Simulation summary

ordered Ba0.75Sr0.25Cl2 [Pm-3m, #221] by DFT-PBEsol -> mean clamped-ion dielectric constant 3.042, n_avg (long-wavelength limit, mean over directions) 1.744, signed birefringence (nε − nω) 0.000
CoPtGe2 [Pmn21] by MACE-MPA-0 (machine-learned potential) -> lowest optical phonon frequency at Γ (imaginary shown as negative) 62.42 1/cm
BiSb3Te6, I substituting for Te (site 3 of 6) in a sheet, 1 in 18 by DFT-PBEsol -> substitution energy -0.17 eV
RuOsAs4 [P2/m, #10], (110) slab, 5.3 Å film by DFT-PBE -> mean nearest-neighbour distance 2.429 Å, slab thickness d between the centres of the outermost atoms 2.987 Å, smallest interatomic separation 2.416 Å
orthorhombic FeB4, (010) slab, 7.9 Å film by DFT (LDA) -> total magnetic moment per atom 0.03 μB per atom
NiPtGeSi [Pmc2_1, #26] by MACE-MPA-0 (machine-learned potential) -> atomic volume 14.4 Å3/atom
ZrSiC2 [Pmc2_1, #26], (010) slab, 6.2 Å film by PET-MAD-S 1.6 (machine-learned potential) -> specific surface energy 2.01 J/m^2
MoSiC2 [P6_3mc, #186] by optB88-vdW (remark: doubtful: it includes the strain energy of another functional's geometry) -> heat of formation 0.26 eV atom⁻¹